Calculated properties

- gaseous SeCl(NEtMe), name: chloro(ethylmethylamido)selenium: G0W0@ωB97X-D3(BJ)//ωB97X-D3(BJ) binding energy of occupied level 1 (counted from the highest, with levels of like energy grouped) 8.8 eV, binding energy of occupied level 2 (counted from the highest, with levels of like energy grouped) 9.6 eV, binding energy of occupied level 3 (counted from the highest, with levels of like energy grouped) 11.2 eV, binding energy of occupied level 4 (counted from the highest, with levels of like energy grouped) 11.9 eV, binding energy of occupied level 5 (counted from the highest, with levels of like energy grouped) 12.5 eV, binding energy of occupied level 6 (counted from the highest, with levels of like energy grouped) 13.1 eV
- gaseous HfCpBr2, name: dibromo(cyclopentadienyl)hafnium: G0W0@ωB97X-D3(BJ)//ωB97X-D3(BJ) (remark: not checked against measurements) binding energy of occupied level 1 (counted from the highest, with levels of like energy grouped) 6.7 eV, binding energy of occupied level 2 (counted from the highest, with levels of like energy grouped) 9.6 eV, binding energy of occupied level 3 (counted from the highest, with levels of like energy grouped) 10.0 eV, binding energy of occupied level 4 (counted from the highest, with levels of like energy grouped) 10.7 eV, binding energy of occupied level 5 (counted from the highest, with levels of like energy grouped) 10.7 eV, binding energy of occupied level 6 (counted from the highest, with levels of like energy grouped) 11.0 eV